Simulation summary

With PBE, we obtain for Si₇Sn (space group P4̄3m, cubic) (+0.5% biaxial strain parallel to (001)) (remark: without LO-TO splitting) a highest zone-center phonon frequency of 467 cm-1.
With Stillinger-Weber (force field), we obtain for CdHg₂S₃ (space group Imm2, orthorhombic) a lowest optical phonon at the zone centre (negative if imaginary) of 70.37 cm⁻¹.
Calculations on NSc (space group P6₃/mmc, hexagonal) (-1.5% biaxial strain parallel to (0001)) with LDA yield a strain normal to the (0001) plane of 0.700 %.
Calculations on NbMo (space group Cmmm) with PET-OMat-S (machine-learned potential) yield a volume of 16.9 Å³/atom.
Calculations on CoAgNi (space group P3m1) with vdW-DF (remark: doubtful) yield a volume of 14.2 Å³/atom.
With SevenNet-l3i5 (machine-learned potential), we obtain for F₆KRbRh (space group F4̄3m, cubic) (+1.5% [001] uniaxial strain, lateral dimensions fixed) an energy relative to the unstrained cell of 0.292 meV/atom and a uniaxial stress, positive in tension of 0.343 GPa.
With PBEsol, we obtain for CaPbHf2O6 (space group P4/mmm) a density of 8.540 g/cm³, a mean distance to the nearest neighbour of 2.201 Å, a lattice constant a of 4.082 Å, a lattice constant c of 8.172 Å and a mean distance from the Hf site to its 6 nearest neighbours of 2.042 Å.
Calculations on LiPdAl2 (space group Fm-3m) with PBE (remark: without LO-TO splitting) yield a highest zone-center phonon frequency of 419 cm-1.